harmonic transition-state theory on RPBE//rev-vdW-DF2 run on reaction chd* → cyclo[CH2CHCHCHCHCH]* + H* on Ir(111) precovered with 1.9 hfac per nm², 1.61 nm² cell, chd: 1,3-cyclohexadiene, hfac: hexafluoroacetylacetonate (remark: may be too fast, as any rise to the separated fragments isn't counted) finished: log₁₀ of the forward rate constant k_f (s⁻¹) at 200 °C = 6.9, log₁₀ of the forward rate constant k_f (s⁻¹) at 300 °C = 8.0, log₁₀ of the forward rate constant k_f (s⁻¹) at 400 °C = 8.8